thermal ALD process for WSi2 with W(CH3)6 as the first precursor and SiH3Cl as the second reactant on Si-terminated tetragonal WSi2(112), doses: 10 Pa for 2 s then 100 Pa for 10 s, with 5 s purges by a mean-field microkinetic model on RPBE//rev-vdW-DF2 (worse than guessing on published processes) (remark: this model missed its lab check; growth from the precursor alone may be false; the model has no sink for the precursor's carbon, so any that stays limits growth; some by-products' volatility is assumed; saturation is unsure, as dense layers rebuild the surface; no growth of WSi2; that may be false, as this functional puts deposition too far uphill) => net Si loading per cycle at T = 100 °C 0.00 atoms/nm², net W loading per cycle at T = 100 °C 0.00 atoms/nm², net Si loading per cycle at T = 200 °C 0.00 atoms/nm², net W loading per cycle at T = 200 °C 0.00 atoms/nm²
thermal ALD of TiSi2 on Si-terminated C54 TiSi2(111) using Ti(CH3)Cl3 followed by SiH3Cl, doses: 10 Pa for 2 s then 100 Pa for 10 s, with 5 s purges by a mean-field microkinetic model on RPBE//rev-vdW-DF2 (worse than guessing on published processes) (remark: this model missed its lab check; the model has no sink for the precursor's carbon, so any that stays limits growth; saturation is unsure, as dense layers rebuild the surface; no growth of TiSi2; that may be false, as this functional puts deposition too far uphill) => net Si loading per cycle at T = 100 °C 0.00 atoms/nm², net Ti loading per cycle at T = 100 °C 0.00 atoms/nm², net Si loading per cycle at T = 200 °C 0.00 atoms/nm², net Ti loading per cycle at T = 200 °C 0.00 atoms/nm², net Si loading per cycle at T = 300 °C 0.00 atoms/nm², net Ti loading per cycle at T = 300 °C 0.00 atoms/nm²
thermal ALD of TaSi2 on Si-terminated TaSi2(10-12) from TaCl5, then SiH4, doses: 10 Pa for 2 s then 100 Pa for 10 s, with 5 s purges by a mean-field microkinetic model on rev-vdW-DF2 (worse than guessing on published processes) (remark: this model missed its lab check; some by-products' volatility is assumed; saturation is unsure, as dense layers rebuild the surface; self-limited growth; the amount may depend on the film's assumed reach) => net Si loading per cycle at T = 400 °C 6.3 atoms/nm², net Ta loading per cycle at T = 400 °C 3.1 atoms/nm²